Simulation summary

At the PBEsol level, the Σ33 (225)[1-10] symmetric tilt grain boundary in fcc Ag (remark: the same calculation in r2SCAN missed its lab check; a lower structure may exist; may depend on the cell's size) shows a specific grain boundary energy of 0.462 J/m^2.
According to RPBE, the (120) twin boundary in MnP-type NiSi (remark: not checked against measurements) has a specific grain boundary energy of 1.032 J/m^2.
According to PBEsol, the Al (FCC) Sigma 13 (320) STGB with tilt axis [001] (remark: the same calculation in r2SCAN missed its lab check) has a specific grain boundary energy of 0.494 J/m^2.
According to r2SCAN, the asymmetric 33.6° grain boundary (-2 -13 5)/(-3 -3 2) (Σ33) in bcc Mo (remark: not checked against measurements) has an interfacial energy of the grain boundary of 2.08 J/m^2.
According to r2SCAN, the asymmetric 22.6° grain boundary (13 -11 3)/(7 13 -9) (Σ13) in fluorite NiSi2 (remark: not checked against measurements) has an interfacial energy of the grain boundary of 1 J/m^2.
According to RPBE, the Σ51 (551)[1-10] symmetric tilt grain boundary in CsCl-type IrAl (remark: not checked against measurements) has a specific grain boundary energy of 1.126 J/m^2.
According to r2SCAN, the Σ7 (21-30)[0001] symmetric tilt grain boundary in hcp Zr (remark: this method missed its lab check; r2SCAN puts another bulk phase lower; a lower structure may exist; may depend on the cell's size) has a specific grain boundary energy of 0.507 J/m^2 and a GB excess volume per unit area of 0.02 Å.
According to PBEsol, the Σ57 (445)[1-10] symmetric tilt grain boundary in CsCl-type RuAl (remark: not checked against measurements) has a specific grain boundary energy of 1.632 J/m^2.
According to r2SCAN, the (43$\bar{7}$3) twin grain boundary in hcp ruthenium (remark: this method missed its lab check; a lower structure may exist) has an interfacial energy of the grain boundary of 2.023 J/m^2 and an excess volume per area, ΔV/A of 0.23 Å.
According to PBEsol, the Σ5 (310)[001] symmetric tilt grain boundary in diamond-cubic Ge (remark: not checked against measurements) has a specific grain boundary energy of 0.260 J/m^2.
According to RPBE, the Σ5 (001) twist grain boundary in CsCl-type NiAl (remark: not checked against measurements) has a specific grain boundary energy of 0.990 J/m^2.
At the r2SCAN level, the Σ93 (825)[11-2] symmetric tilt grain boundary in fcc Rh (remark: this method missed its lab check) shows an interfacial energy of the grain boundary of 1.564 J/m^2 and an excess volume per area, ΔV/A of 0.32 Å.
At the PBEsol level, the Σ29 (423)[11-2] symmetric tilt grain boundary in L12 Al3Sc (remark: not checked against measurements) shows a specific grain boundary energy of 1.025 J/m^2.
According to r2SCAN, the Σ5 (430)/(100)[001] asymmetric tilt grain boundary in fcc Au (remark: this method missed its lab check) has an interfacial energy of the grain boundary of 0.388 J/m^2 and an excess volume per area, ΔV/A of 0.38 Å.
According to r2SCAN, the (113)/[1$\bar{1}$0] STGB in C11b WSi$_2$ (remark: not checked against measurements) has an interfacial energy of the grain boundary of 2.136 J/m^2 and an excess volume per area, ΔV/A of 0.48 Å.
At the r2SCAN level, the C54-TiSi$_2$ grain boundary (asymmetric, ($\bar{1}$ 1 $\bar{5}$)/(2 $\bar{1}$ 4), 31° misorientation) (with a the shortest axis and c the longest) (remark: not checked against measurements) shows an interfacial energy of the grain boundary of 1.53 J/m^2.
According to HSE06, the Σ19 (532)[-111] symmetric tilt grain boundary in diamond-cubic Si (remark: not checked against measurements) has a specific grain boundary energy of 0.875 J/m^2.
At the r2SCAN level, the (22$\bar{4}$1)[1$\bar{1}$00] symmetric tilt grain boundary of hcp Re (remark: this method missed its lab check; a lower structure may exist) shows an interfacial energy of the grain boundary of 1.656 J/m^2 and an excess volume per area, ΔV/A of 0.21 Å.
At the RPBE level, the Σ5 (001) twist grain boundary in rock-salt ZrN (remark: not checked against measurements) shows a specific grain boundary energy of 1.879 J/m^2.
According to PBEsol, the Σ9 (771)/(-5-57)[1-10] asymmetric tilt grain boundary in diamond-cubic C (remark: not checked against measurements; a lower structure may exist) has a specific grain boundary energy of 2.778 J/m^2.
According to HSE06, the ($\bar{1}$01) twin interface in monoclinic ZrO$_2$ (remark: not checked against measurements) has a specific grain boundary energy of 0.682 J/m^2.
According to PBEsol, the Σ25 (430)[001] symmetric tilt grain boundary in rock-salt TiN (remark: not checked against measurements) has a specific grain boundary energy of 1.996 J/m^2.
According to PBEsol, the Σ9 (11 11 $\bar{1}$)/($\bar{1}$$\bar{1}$1) asymmetric tilt CSL boundary about the [1$\bar{1}$0] axis in fcc Ir (remark: the same calculation in r2SCAN missed its lab check) has a specific grain boundary energy of 1.633 J/m^2.
At the RPBE level, the Σ21 (541)[-111] symmetric tilt grain boundary in bcc Fe (remark: the same calculation in r2SCAN missed its lab check) shows a specific grain boundary energy of 1.400 J/m^2.